Relaxed structures from a DFT study of Cd on B's site at the As core of the 30° Shockley partial in BAs (F-43m)

They can include metastable forms and reference structures, such as a clean host or a free molecule. Learned potentials proposed many of the starting structures, and made any amorphous part.

The defect in the dipole's cell (As288B287Cd, charge -1), relaxed in r2SCAN:
576
Lattice="18.0959 -16.6167 0.8433 17.1672 16.6167 -0.6945 0 0 13.5337" pbc="T T T"
As 10.552 7.954 -0.266
B 12.526 8.637 -0.168
B 24.186 8.582 -0.201
B 14.587 3.122 -0.057
As 14.531 5.188 -0.113
As 20.378 5.152 -0.091
B 22.305 5.835 -0.135
B 16.484 5.871 -0.091
As 16.461 7.94 -0.103
As 22.276 7.877 -0.143
B 18.414 8.625 -0.098
As 12.542 10.72 -0.147
As 18.41 10.697 -0.075
B 14.516 11.398 -0.084
B 20.357 11.384 -0.092
As 18.502 2.403 -0.019
B 20.432 3.093 -0.045
As 14.569 13.473 -0.017
As 20.399 13.457 -0.038
B 16.544 14.167 0.009
As 16.662 -0.356 0.087
As 10.935 -0.332 0.146
B 18.589 0.335 0.067
B 12.82 0.373 0.075
B 22.656 -2.406 0.223
B 10.979 -2.389 0.251
As 24.711 -5.851 0.379
Cd 9.043 -5.441 0.357
As 9.087 -3.06 0.401
As 26.688 -3.017 0.422
As 6.753 -6.033 0.54
B 26.682 -5.128 0.471
B 5.173 -2.464 0.611
As 5.225 -0.357 0.745
B 28.708 -2.375 0.774
B 3.339 0.357 0.829
As 34.774 -0.356 0.972
B 32.858 0.351 1.018
As 3.542 2.441 1.008
B 5.544 3.132 1.085
As 28.855 -0.297 1.155
As 5.591 5.204 1.157
B 29.118 3.179 1.294
As 29.143 5.225 1.323
B 7.579 5.862 1.32
B 25.25 5.915 1.447
B 9.565 8.665 1.39
As 9.649 2.38 1.5
As 27.182 2.521 1.487
As 11.564 5.178 1.496
As 23.317 5.188 1.542
As 13.514 7.948 1.541
As 25.235 7.965 1.455
As 21.433 2.418 1.647
B 11.61 3.102 1.564
B 23.359 3.124 1.585
As 17.465 5.173 1.612
B 13.529 5.871 1.559
B 19.409 5.858 1.602
As 19.383 7.927 1.593
B 15.478 8.631 1.584
B 21.325 8.613 1.565
As 15.485 10.706 1.61
As 21.272 10.685 1.619
B 17.445 11.393 1.63
B 21.532 0.348 1.729
As 15.576 2.415 1.662
B 17.518 3.103 1.661
As 17.494 13.467 1.689
B 19.452 14.163 1.681
B 17.751 -13.474 1.845
As 8.065 -0.505 1.773
As 13.752 -0.356 1.802
As 19.6 -0.35 1.761
As 25.398 -0.294 1.753
B 9.901 0.332 1.808
B 15.681 0.343 1.771
As 15.793 -14.175 1.854
As 17.8 -11.402 1.906
B 19.762 -10.71 1.924
As 19.782 -8.636 1.948
B 15.872 -7.946 1.945
As 15.863 -5.878 1.934
B 17.806 -5.185 1.921
As 11.917 -3.138 1.948
As 17.755 -3.114 1.872
B 13.843 -2.432 1.888
B 19.699 -2.42 1.87
B 13.918 -10.701 1.957
As 13.925 -8.638 1.974
B 21.745 -7.946 1.991
As 21.741 -5.868 1.973
B 12.01 -5.213 2.035
B 23.702 -5.17 2.036
As 23.668 -3.091 1.965
B 25.62 -2.357 2.022
As 25.694 -8.656 2.139
B 10.053 -8.032 2.127
B 8.063 -2.497 2.09
As 27.677 -5.852 2.208
B 27.169 0.568 2.174
B 6.017 -5.256 2.266
As 6.129 -3.196 2.25
As 10.172 -6.023 2.362
B 29.662 -5.193 2.377
B 6.327 0.36 2.427
As 29.705 -3.114 2.45
B 31.709 -2.442 2.527
As 2.382 -0.359 2.505
B 0.465 0.35 2.551
As 31.905 -0.358 2.695
B 30.029 0.344 2.775
As 6.541 2.412 2.774
As 30.084 2.446 2.927
B 8.572 3.04 3.094
B 26.208 3.282 3.141
As 8.576 5.146 3.058
As 26.21 5.284 3.135
B 28.186 5.88 3.056
As 10.551 7.955 3.118
B 10.552 5.859 3.152
B 22.341 5.872 3.247
As 22.316 7.935 3.239
B 12.525 8.64 3.218
B 24.262 8.626 3.177
As 12.538 10.724 3.241
As 12.619 2.404 3.304
As 24.326 2.454 3.28
B 14.572 3.104 3.329
B 20.45 3.107 3.337
As 14.521 5.176 3.271
As 20.401 5.175 3.292
B 16.476 5.863 3.294
As 16.456 7.935 3.282
B 18.408 8.623 3.289
As 18.395 10.696 3.322
B 14.513 11.399 3.305
B 20.331 11.384 3.313
As 20.408 13.458 3.345
B 18.616 0.344 3.446
B 24.362 0.366 3.392
As 18.515 2.414 3.363
As 14.562 13.474 3.374
B 16.536 14.167 3.399
As 18.702 -14.176 3.525
As 16.685 -0.35 3.467
As 22.477 -0.337 3.46
B 12.742 0.335 3.479
B 14.851 -13.468 3.574
B 20.677 -13.474 3.551
As 14.884 -11.4 3.627
As 20.734 -11.401 3.617
B 16.834 -10.708 3.609
As 16.848 -8.637 3.631
B 18.802 -7.946 3.636
As 18.793 -5.874 3.623
B 14.918 -5.192 3.646
B 20.744 -5.184 3.645
As 14.839 -3.122 3.581
As 20.697 -3.112 3.588
B 10.929 -2.456 3.641
B 16.77 -2.421 3.553
B 22.643 -2.406 3.611
As 10.808 -0.389 3.552
B 22.709 -10.716 3.681
As 22.734 -8.634 3.701
B 12.957 -7.957 3.683
As 12.995 -5.886 3.691
As 11.025 -8.709 3.768
B 24.707 -7.948 3.796
As 24.714 -5.852 3.761
As 9.015 -3.166 3.784
As 26.702 -3.031 3.799
As 7.082 -5.933 3.886
B 9.036 -5.239 3.859
B 26.688 -5.136 3.851
B 5.203 -2.474 3.988
B 27.23 0.561 3.998
B 28.735 -2.394 4.135
As 5.335 -0.383 4.105
B 3.409 0.345 4.188
As 34.749 -0.356 4.382
As 28.988 -0.324 4.415
B 32.828 0.348 4.431
As 3.557 2.433 4.385
B 5.552 3.12 4.461
As 5.596 5.197 4.539
As 27.216 2.508 4.718
B 29.142 3.172 4.652
As 29.158 5.209 4.706
B 7.581 5.86 4.702
B 9.564 8.665 4.775
As 9.618 2.357 4.888
B 11.592 3.084 4.949
As 11.555 5.166 4.88
As 23.319 5.195 4.934
B 13.523 5.862 4.942
B 25.251 5.912 4.857
As 13.51 7.941 4.924
As 25.239 7.96 4.856
B 21.336 8.618 4.944
As 25.526 -0.281 5.013
As 15.578 2.413 5.041
As 21.431 2.421 5.039
B 17.521 3.105 5.041
B 23.355 3.129 4.975
As 17.468 5.174 4.993
B 19.414 5.863 4.983
As 19.39 7.931 4.973
B 15.475 8.626 4.969
As 15.481 10.701 4.997
As 21.326 10.68 4.967
B 17.437 11.39 5.018
B 15.69 0.342 5.139
B 21.515 0.35 5.138
As 17.497 13.464 5.071
B 19.459 14.163 5.06
As 15.788 -14.177 5.245
B 17.747 -13.475 5.234
As 13.766 -0.36 5.165
As 19.592 -0.348 5.164
B 9.795 0.302 5.245
As 17.8 -11.403 5.291
B 13.925 -10.704 5.339
B 19.762 -10.709 5.309
As 19.785 -8.634 5.332
B 15.879 -7.947 5.331
As 15.884 -5.878 5.327
B 17.82 -5.185 5.314
As 11.921 -3.145 5.323
As 17.759 -3.114 5.259
As 23.682 -3.08 5.343
B 13.847 -2.433 5.262
B 19.699 -2.419 5.258
As 13.933 -8.641 5.36
B 21.748 -7.943 5.376
As 21.748 -5.864 5.356
B 11.96 -5.213 5.368
B 23.711 -5.164 5.416
B 25.646 -2.345 5.385
As 25.694 -8.657 5.523
B 10.028 -7.99 5.451
As 10.017 -5.932 5.484
B 8.046 -2.563 5.546
As 27.672 -5.851 5.594
B 6.106 -5.263 5.606
As 6.115 -3.21 5.65
B 29.653 -5.187 5.766
As 29.692 -3.103 5.846
B 31.69 -2.437 5.918
As 8.032 -0.559 5.911
As 2.411 -0.36 5.867
B 6.23 0.338 5.854
B 0.495 0.35 5.917
As 31.809 -0.349 6.11
B 29.861 0.369 6.198
As 6.527 2.401 6.163
As 30.04 2.443 6.317
As 8.571 5.143 6.443
B 28.182 5.896 6.415
B 8.566 3.037 6.481
B 26.271 3.112 6.511
As 26.245 5.196 6.509
B 10.55 5.854 6.535
As 10.55 7.951 6.5
B 22.336 5.875 6.631
As 22.316 7.937 6.623
B 12.523 8.636 6.599
B 24.257 8.636 6.558
As 12.535 10.719 6.62
B 24.513 0.38 6.74
As 12.627 2.403 6.683
As 18.509 2.414 6.747
As 24.349 2.44 6.654
B 14.577 3.106 6.709
B 20.444 3.11 6.721
As 14.524 5.177 6.653
As 20.397 5.178 6.675
B 16.48 5.865 6.676
As 16.459 7.936 6.664
B 18.414 8.623 6.669
As 18.415 10.695 6.693
B 14.507 11.397 6.683
B 20.37 11.381 6.675
As 20.4 13.453 6.729
As 22.561 -0.336 6.82
B 12.799 0.333 6.842
B 18.595 0.343 6.833
As 14.567 13.471 6.751
B 16.542 14.167 6.776
As 18.713 -14.176 6.905
B 20.686 -13.477 6.93
B 16.763 -2.423 6.936
As 10.904 -0.387 6.916
As 16.666 -0.351 6.854
B 14.83 -13.479 6.961
As 14.881 -11.407 7.011
As 20.737 -11.403 6.998
B 16.834 -10.713 6.993
As 16.853 -8.641 7.014
B 18.807 -7.946 7.02
As 12.94 -5.891 7.05
As 18.81 -5.872 7.006
B 14.883 -5.191 7.006
B 20.757 -5.18 7.028
As 14.829 -3.121 6.962
As 20.707 -3.106 6.969
B 10.942 -2.473 7.019
B 22.659 -2.405 6.99
B 22.712 -10.72 7.063
As 11.005 -8.662 7.124
As 22.735 -8.637 7.084
B 12.949 -7.958 7.06
As 24.711 -5.851 7.147
B 24.707 -7.948 7.18
B 9.055 -5.308 7.162
B 26.682 -5.129 7.238
As 9.054 -3.286 7.162
As 26.687 -3.017 7.189
As 7.087 -5.937 7.271
B 5.176 -2.476 7.379
B 28.707 -2.377 7.542
As 5.226 -0.372 7.512
B 3.342 0.353 7.596
As 34.771 -0.356 7.739
B 32.857 0.35 7.785
As 3.546 2.436 7.776
As 28.855 -0.301 7.923
B 5.552 3.114 7.852
As 5.594 5.194 7.925
B 29.123 3.162 8.052
As 29.152 5.203 8.075
B 7.58 5.859 8.087
B 25.254 5.91 8.21
As 25.242 7.959 8.219
B 9.564 8.664 8.157
As 9.646 2.366 8.265
As 27.184 2.516 8.252
B 11.606 3.093 8.33
As 11.562 5.172 8.261
As 23.322 5.193 8.309
B 13.526 5.867 8.324
As 13.511 7.944 8.307
B 15.475 8.629 8.349
B 21.338 8.62 8.327
As 21.332 10.683 8.347
As 15.575 2.413 8.427
As 21.436 2.421 8.413
B 17.519 3.105 8.426
B 23.361 3.127 8.35
As 17.468 5.174 8.377
B 19.414 5.864 8.367
As 19.391 7.932 8.356
As 15.478 10.704 8.371
B 17.434 11.392 8.387
B 19.452 14.163 8.446
As 8.093 -0.565 8.515
As 19.603 -0.347 8.527
As 25.398 -0.296 8.52
B 15.68 0.343 8.536
B 21.534 0.35 8.495
As 17.493 13.466 8.454
As 15.794 -14.177 8.621
B 17.751 -13.475 8.612
As 17.761 -3.113 8.637
B 13.845 -2.432 8.649
B 19.702 -2.418 8.636
As 13.75 -0.36 8.568
B 9.904 0.314 8.575
As 17.802 -11.404 8.674
B 13.923 -10.708 8.718
B 19.763 -10.711 8.691
As 13.933 -8.644 8.735
As 19.784 -8.636 8.716
B 15.879 -7.948 8.706
As 15.885 -5.878 8.685
As 21.744 -5.868 8.742
B 11.96 -5.212 8.747
B 17.821 -5.184 8.68
As 11.919 -3.143 8.712
As 23.669 -3.091 8.733
B 10.031 -7.991 8.837
B 21.747 -7.945 8.759
As 10.018 -5.932 8.806
B 23.704 -5.17 8.804
B 8.074 -2.572 8.848
B 25.621 -2.357 8.789
As 25.694 -8.658 8.906
B 27.168 0.566 8.941
As 27.675 -5.853 8.975
B 6.116 -5.258 8.993
As 6.131 -3.203 9.025
B 29.659 -5.193 9.145
As 29.704 -3.114 9.218
B 6.344 0.318 9.182
B 31.707 -2.442 9.294
As 2.38 -0.36 9.269
B 0.463 0.35 9.317
As 31.904 -0.358 9.463
B 30.028 0.344 9.544
As 6.555 2.389 9.538
As 30.083 2.446 9.694
As 8.577 5.143 9.823
B 28.188 5.875 9.774
B 8.579 3.036 9.86
B 26.208 3.282 9.905
As 26.211 5.284 9.897
B 10.553 5.858 9.917
As 10.551 7.954 9.884
B 24.265 8.626 9.941
As 24.326 2.454 10.045
As 14.522 5.177 10.037
B 22.342 5.873 10.013
As 16.456 7.935 10.045
As 22.318 7.936 10.006
B 12.525 8.639 9.984
B 18.409 8.623 10.048
As 12.538 10.724 10.007
B 20.332 11.383 10.034
As 12.62 2.405 10.071
As 18.516 2.414 10.129
B 14.572 3.104 10.094
B 20.451 3.107 10.103
As 20.401 5.176 10.058
B 16.477 5.864 10.058
As 18.396 10.696 10.061
B 14.513 11.399 10.07
As 14.561 13.474 10.141
As 20.41 13.457 10.107
As 16.685 -0.349 10.232
As 22.477 -0.337 10.226
B 12.743 0.336 10.246
B 18.617 0.344 10.212
B 24.362 0.366 10.158
B 16.535 14.167 10.165
As 18.702 -14.176 10.292
B 14.85 -13.468 10.34
B 20.678 -13.475 10.317
As 14.839 -3.12 10.341
B 16.77 -2.42 10.316
As 10.81 -0.388 10.322
As 14.884 -11.4 10.394
As 20.734 -11.402 10.384
B 16.834 -10.708 10.375
B 22.709 -10.717 10.445
As 16.848 -8.637 10.398
B 12.961 -7.96 10.435
B 18.801 -7.946 10.403
As 13.004 -5.888 10.399
As 18.792 -5.874 10.389
B 14.92 -5.191 10.363
B 20.744 -5.183 10.412
As 20.697 -3.112 10.355
B 10.932 -2.455 10.405
B 22.643 -2.406 10.378
As 11.03 -8.716 10.475
As 22.734 -8.635 10.467
As 24.714 -5.852 10.53
B 9.048 -5.247 10.476
B 24.707 -7.948 10.563
B 26.688 -5.136 10.62
As 9.022 -3.171 10.559
As 26.702 -3.031 10.566
As 7.094 -5.934 10.664
B 5.204 -2.478 10.766
B 27.23 0.563 10.765
B 28.735 -2.392 10.904
As 5.334 -0.385 10.871
B 3.408 0.345 10.948
As 34.748 -0.356 11.148
As 3.557 2.432 11.149
As 28.987 -0.321 11.183
B 32.828 0.35 11.198
B 5.554 3.117 11.22
As 5.597 5.196 11.299
B 29.137 3.187 11.413
As 27.214 2.513 11.484
As 29.15 5.229 11.459
B 7.582 5.859 11.467
B 9.564 8.665 11.542
As 11.559 5.173 11.646
B 25.25 5.92 11.622
As 25.24 7.97 11.623
As 9.625 2.371 11.653
B 11.599 3.094 11.715
B 23.354 3.127 11.74
As 23.316 5.191 11.701
B 13.527 5.867 11.708
B 19.41 5.859 11.748
As 13.513 7.944 11.69
As 19.384 7.927 11.735
B 15.478 8.628 11.733
B 21.326 8.613 11.707
As 21.276 10.684 11.697
As 25.525 -0.28 11.78
As 15.579 2.416 11.808
As 21.429 2.418 11.806
B 17.52 3.104 11.807
As 17.466 5.173 11.758
As 15.487 10.703 11.758
B 17.447 11.391 11.774
As 17.499 13.465 11.835
B 19.458 14.162 11.824
As 10.204 -6.038 11.92
As 13.769 -0.353 11.933
As 19.589 -0.35 11.931
B 15.691 0.344 11.904
B 21.513 0.348 11.904
As 15.786 -14.175 12.012
B 17.746 -13.473 12.001
As 17.753 -3.114 12.025
B 13.847 -2.429 12.025
B 19.695 -2.421 12.024
B 9.802 0.322 12.011
As 17.797 -11.401 12.058
B 13.922 -10.698 12.102
B 19.76 -10.708 12.075
As 13.927 -8.637 12.123
As 19.782 -8.633 12.1
B 15.873 -7.945 12.094
B 21.746 -7.943 12.142
As 15.862 -5.877 12.081
As 21.745 -5.864 12.123
B 12.038 -5.215 12.069
B 17.804 -5.185 12.073
As 11.924 -3.139 12.087
As 23.681 -3.079 12.11
B 10.066 -8.044 12.153
B 23.709 -5.164 12.184
B 25.646 -2.344 12.152
As 25.695 -8.658 12.289
B 8.038 -2.492 12.301
As 27.673 -5.85 12.362
B 6.027 -5.264 12.354
As 6.122 -3.208 12.43
B 29.655 -5.187 12.533
As 29.692 -3.102 12.613
As 2.412 -0.36 12.631
B 6.213 0.375 12.619
B 31.689 -2.434 12.685
As 8.013 -0.503 12.651
B 0.496 0.35 12.682
As 31.807 -0.344 12.877
As 6.518 2.421 12.933
B 29.858 0.379 12.965
As 30.034 2.459 13.084
B 8.566 3.044 13.247
As 8.572 5.147 13.21
B 28.179 5.911 13.184
B 26.27 3.119 13.278
As 26.243 5.204 13.276
B 10.552 5.858 13.302
As 24.349 2.441 13.421
B 24.512 0.381 13.506
As 12.644 2.429 13.451
As 22.559 -0.336 13.587
As 18.712 -14.176 13.671
B 14.827 -13.473 13.728
B 20.685 -13.476 13.695
As 14.822 -3.123 13.729
As 20.703 -3.107 13.736
B 16.757 -2.426 13.703
As 14.874 -11.402 13.779
As 20.736 -11.402 13.763
B 16.828 -10.709 13.76
B 22.711 -10.719 13.826
As 16.845 -8.637 13.782
As 22.734 -8.636 13.848
B 12.947 -7.955 13.828
B 18.8 -7.945 13.787
As 12.927 -5.892 13.817
As 18.794 -5.872 13.773
B 14.869 -5.194 13.776
B 20.747 -5.18 13.794
As 11.003 -8.648 13.891
B 24.707 -7.948 13.946
